orthorhombic Cu2HgGeSe2Te2 (Fmm2, #42) by r2SCAN => density of states within about 0.2 eV of the Fermi energy 0.076 states/eV per atom